{"formula": "Sr₂Cu₂O₅", "sg": "Pbam", "xc": "DFT (r2SCAN)", "interband ε2 (0.5 eV)": 19, "interband ε2 (0.75 eV)": 17, "interband ε2 (1 eV)": 19, "interband ε2 (1.25 eV)": 19, "interband ε2 (1.5 eV)": 14, "interband ε2 (2 eV)": 11}
{"formula": "Ca2AuAl7", "sg": "P4mm", "xc": "DFT (r2SCAN)", "mean interband ε2 from 800 to 2500 nm": 31}
{"formula": "Sc₄Ni₂GaGe₄", "sg": "C2/m", "xc": "DFT (r2SCAN)", "mean Bader charge (Sc) [e]": 1.52, "mean Bader charge (Ni) [e]": -0.49, "mean Bader charge (Ga) [e]": -0.55, "mean Bader charge (Ge) [e]": -1.14}
{"formula": "HfAgGa₂", "sg": "P4/mmm", "xc": "DFT (r2SCAN)", "mean interband ε2 from 800 to 2500 nm": 21}